DFT results

r2SCAN+U+rVV10 gives K2Fe2Br7 (P-1, triclinic) a magnetic moment of 0.00 μB per atom.

r2SCAN predicts that SrLa2Y (R-3m, rhombohedral) has a magnetic moment of 0.00 μB per atom.

r2SCAN gives Ba2Sr6Ca (C2/m, monoclinic) a magnetic moment of 0.01 μB per atom.

r2SCAN gives Ba6PtS (R-3, rhombohedral) a magnetic moment of 0.01 μB per atom.

r2SCAN+rVV10 gives Cs3AgCu2Cl8 (C2/m, monoclinic) a magnetic moment of 0.00 μB per atom.

r2SCAN+U predicts that CuMnFe4O8 (F-43m) has a magnetic moment of 1.00 μB per atom.

r2SCAN predicts that UNiSi (Pnma) has a magnetic moment of 0.00 μB per atom.

r2SCAN predicts that MnVSe3 (P21/m) has a magnetic moment of 1.20 μB per atom.

r2SCAN+rVV10 gives Cs3U2S7 (C2/m, monoclinic) a magnetic moment of 0.08 μB per atom.

AM05 predicts that spinel ZnFe2O4 (Fd-3m) has a magnetic moment of 0.29 μB per atom.

PBE0 gives fcc Ir (Fm-3m, cubic) a magnetic moment of 0.00 μB per atom.

r2SCAN predicts that thiospinel FeCr2S4 has a magnetic moment of 0.29 μB per atom. In experiments on it, the saturation moment per atom is 0.227 μB (spinel).

r2SCAN gives Sr8Au2P (P-1, triclinic) a magnetic moment of 0.00 μB per atom.

r2SCAN predicts that LiPuNS (R-3m, rhombohedral) has a magnetic moment of 1.00 μB per atom.

r2SCAN gives Ca2NbO4 (Pbam) a magnetic moment of 0.00 μB per atom.

r2SCAN predicts that Y3Al2Ge2 (Immm) has a magnetic moment of 0.00 μB per atom.